Calculated properties

* bare Mo(110) surface, inhibitor layer of ethanol (bound by EtOH → C2H5O* + ½ H2), 1.54 nm² cell: RPBE//r²SCAN+rVV10 (remark: r2SCAN+rVV10 missed its lab check on layers' densities and losses) saturation coverage (until sites run out or further molecules gain over 1.3 eV less than the first) 5.2 molecules per nm²
* methylated amorphous SiO2 (a model of SiOCH), with 2.8 Si-CH3 and 1.4 OH per nm², inhibitor layer of butylphosphonic acid (bound by BuPO3H2 + OH* → PC4H10O3* + H2O), 1.45 nm² cell: optB88-vdW//r²SCAN+rVV10 (remark: r2SCAN+rVV10 missed its lab check on layers' densities and losses; another form might fill its gaps; one patch of a glass that a learned potential made; the slab may have a lower form) saturation coverage (until sites run out or further molecules gain over 0.6 eV less than the first) 0.7 molecules per nm²
* amorphous HfO2 with 6.7 OH per nm², inhibitor layer of butanethiol (bound by BuSH + OH* → C4H9S* + H2O), 1.19 nm² cell: HSE06-D3(BJ)//r²SCAN+rVV10 (remark: r2SCAN+rVV10 missed its lab check on layers' densities and losses; one patch of a glass that a learned potential made) saturation coverage (until sites run out or further molecules gain over 0.6 eV less than the first) 3.3 molecules per nm²
* amorphous Al₂O₃ surface with an OH density of 7.2 nm⁻², inhibitor layer of pinacolborane (bound by HBpin + H* → BC6H12O2* + H2), 1.11 nm² cell: HSE06-D3(BJ)//r²SCAN+rVV10 (remark: r2SCAN+rVV10 missed its lab check on layers' densities and losses; one patch of a glass that a learned potential made; the slab has a lower form) saturation coverage (until sites run out or further molecules gain over 0.6 eV less than the first) 2.7 molecules per nm²
* bare Cu(111) surface, inhibitor layer of 1,2,4-triazole (bound by triazole → C2H2N3* + ½ H2), 1.48 nm² cell: RPBE//r²SCAN+rVV10 (remark: r2SCAN+rVV10 missed its lab check on layers' densities and losses) saturation coverage (until sites run out or further molecules gain over 0.5 eV less than the first) 4.7 molecules per nm²
* bare W(110) surface, inhibitor layer of butylsilane (bound by SiH3(nBu) → SiC4H11* + ½ H2), 1.48 nm² cell: optB88-vdW//r²SCAN+rVV10 (remark: r2SCAN+rVV10 missed its lab check on layers' densities and losses; a denser layer of further products may form) saturation coverage (until sites run out or further molecules gain over 2.0 eV less than the first) 4.7 molecules per nm²
* bare Ru(0001) surface, inhibitor layer of trichloro(propyl)silane (bound by Si(nPr)Cl3 → SiC3H7Cl* + 2 Cl*), 1.57 nm² cell: r²SCAN+rVV10 (remark: this method missed its lab check on layers' densities and losses; the first product reacted further) saturation coverage (until sites run out or further molecules gain over 1.0 eV less than the first) 1.3 molecules per nm²
* amorphous Si₃N₄ with surface densities of 4.3 NH₂ and 4.3 NH per nm², inhibitor layer of phenol (bound by phenol → C6H5O* + H*, opening a bond of the surface), 1.16 nm² cell: optB88-vdW//r²SCAN+rVV10 (remark: r2SCAN+rVV10 missed its lab check on layers' densities and losses; one patch of a glass that a learned potential made; sensitive to the site; the slab has a lower form) saturation coverage (until sites run out or further molecules gain over 0.6 eV less than the first) 2.6 molecules per nm²
* TiN(111) capped by 1 ML O in the next-layer N positions, with one in three O bearing H, inhibitor layer of butylphosphonic acid (bound by BuPO3H2 → BuPO3H2*), 1.62 nm² cell: optB88-vdW//r²SCAN+rVV10 (remark: r2SCAN+rVV10 missed its lab check on layers' densities and losses) saturation coverage (until sites run out or further molecules gain over 0.5 eV less than the first) 4.9 molecules per nm²